Simulation summary

1. (101)-oriented alpha-cristobalite SiO2 with 4.9 Q3 Si-OH surface sites per nm², band of the Si-O stretch of OH bonded to Hf and Si (mixed with the torsion of OH bonded to Si; 2 modes per cell) at the reacting site before the step Hf-O-H* + AlMe3 → Hf-O-AlMe2* + CH4 (earlier: HfCl4 binds at O-H and loses Cl as HCl, then H2O replaces the grafted group's Cl with OH, releasing HCl (three times)), simulation cell of 1.6 nm²: GGA-PBEsol mean length of the stretching bonds 1.679 Å